Simulation summary

Compound; System; Functional; Remark; Result
antiparallel bilayer of WS2 on MoS2 midway between AbA BaB and AbA CbC stacking; stacking order: bottom → top, anions: uppercase, lattices: strained to match, doping: symmetric dual gate, carrier temperature: 300 K, geometry: fixed; rev-vdW-DF2; not checked against measurements; electronic free energy relative to AbA BaB stacking with 3×10¹³ electrons per cm² 21.91 meV per unit cell
rock salt Al0.67Sc0.33N with Ca on 8.33% of the cation sites and O on 8.33% of the anion sites; stress-free, one quasi-random Al28Sc16Ca4N44O4 cell; HSE06 on r2SCAN+rVV10 geometries; this method missed its lab check; computed E_gap (counting any defect levels) 2.65 eV
single W atom on free-standing graphene with a six-atom vacancy (one ring removed) whose 6 edge atoms are each terminated by one F; -; r2SCAN+rVV10; "this method missed its lab check; the highest hop lies on one face, not in the crossing"; "saddle-point energy for passing through, measured from the free-atom limit -0.18 eV; energy at the through-sheet saddle point with respect to bulk tungsten 8.17 eV; ETS for penetration vs. adatom on the pristine sheet 0.41 eV"
OH-terminated amorphous Al2O3 (7.2 OH nm⁻²); "reaction [C6H5N]H* + AlMe2(OiPr) → [C6H5N]AlMe(OiPr)* + CH4 (AlMe2(OiPr) = isopropoxodimethylaluminium) at a full inhibitor layer of aniline (bound by aniline + OH* → C6H6N* + H2O; 4.5 per nm²), less one molecule per cell,, in-plane cell area 1.11 nm²"; HSE06-D3(BJ)//r2SCAN+rVV10; "not checked against measurements; one patch of a glass that a learned potential made; the slab has a lower form"; "transition-state energy relative to the separated reactants -0.01 eV; surface reaction barrier starting from the adsorbed state 1.05 eV; reaction energy to the adsorbed products, relative to the separated reactants -1.24 eV; overall energy change of reaction from isolated reactants to isolated products -1.32 eV"
hexagonal boron nitride; Sb on the B site; r2SCAN+rVV10 with HSE06 band edges; such peaks were too low in GaN; PL peak position for radiative hole capture by the -2 charge state 3.63 eV
amorphous InGaZnO4; "O atom (bonded to 1 In, 1 Ga and 1 Zn; 3.89 Å from the defect) at interstitial H (charge -1; as H on metal; nearest metals Zn at 1.6 Å, Zn at 1.8 Å, In at 2.7 Å, In at 2.7 Å and Zn at 3.2 Å)"; HSE06 on r2SCAN geometries; "such values missed their lab check; a learned potential made the glass; usually not the lowest form at this charge; includes a lasting rearrangement of the glass"; ¹⁷O quadrupole coupling constant (C_Q) 3.68 MHz
amorphous Ga-Zn oxide (Ga:Zn = 1:1); "Zn atom (bonded to 4 O; 3.50 Å from the defect) at an O vacancy holding one H (charge +1; as H on metal; the missing O was bonded to 3 Ga; nearest metals Ga at 1.7 Å, Ga at 2.0 Å, Ga at 2.7 Å, Zn at 3.2 Å and Zn at 3.2 Å)"; r2SCAN meta-GGA; "such values missed their lab check; a learned potential made the glass"; "C_Q (e²qQ/h) of ⁶⁷Zn 16.1 MHz; EFG asymmetry parameter η 0.70"
H-covered 4H-SiC(11-20); reaction SiH3(g) + H* → SiH4(g) (abstraction by a radical) at a surface Si atom, in-plane supercell area 1.07 nm²; ωB97M-V//r2SCAN+rVV10; "r2SCAN+rVV10 missed its lab check on barriers; a barrierless path may exist"; "barrier height referenced to the adsorbed state 0.34 eV; transition-state energy relative to the separated reactants 0.14 eV; reverse activation energy from the adsorbed products 0.38 eV; overall barrier height, largest energy difference between any state and a later, higher one, counting desorption 0.34 eV"